Calculated properties

Ge6 Mn6 Ti1 [P6/mmm]
functional: r2SCAN
Ti magnetic moment: -0.52 μB
Mn magnetic moment: 2.43 μB

B4 Mn1 Mo2 W1 [Amm2]
functional: r2SCAN
W magnetic moment: -0.10 μB
Mn magnetic moment: 2.63 μB

Ga1 Np1 O6 Y1 [P-31c]
functional: r2SCAN
Np magnetic moment: 1.03 μB
O magnetic moment: -0.04 μB

Fe1 Ni5 [C2/m]
functional: r2SCAN
Fe magnetic moment: 3.04 μB

Ag2 Al1 Ba1 F8 [P-1]
functional: r2SCAN
Ag magnetic moment: 0.30 μB

Ta2NbSe2S4 [P3m1]
functional: r2SCAN+rVV10
Nb magnetic moment: 0.53 μB

hexagonal Laves phase NbFe2
functional: r2SCAN
Nb magnetic moment: -0.28 μB

Hf3 S8 V1 [C2/m]
functional: r2SCAN+rVV10
V magnetic moment: 1.06 μB